r2SCAN gives Nb4CTe5 in C2/m a states at the Fermi level per eV per atom of its element (Nb 4d) of 0.49, a states at the Fermi level per eV per atom of its element (C 2p) of 0.031, a states at the Fermi level per eV per atom of its element (Te 5s) of 0.007 and a states at the Fermi level per eV per atom of its element (Te 5p) of 0.17.